Computed values

Within HISS, trigonal ordered Si₀.₄₃₇₅Ge₀.₅₆₂₅ (P3m1, trigonal) is found to have a volume of 21.2 Å³ per atom.